PBE0-D3(BJ) gives the gas-phase reaction V(NiPr2)4 → VH(NiPr2)3 + iPrN=CMe2 (remark: not checked against measurements) a ΔH(298 K) of reaction of 103.0 kJ mol⁻¹ and a reaction entropy at 298 K and 1 bar of 244 J/(mol K).